Calculated properties

Zr3Pd4Sb2As2 (space group I-42m, #121)
functional: PBEsol
calculated band gap: 0.45 eV

AlB2N3 (space group C2/m, #12)
functional: r2SCAN+rVV10
calculated band gap: 3.42 eV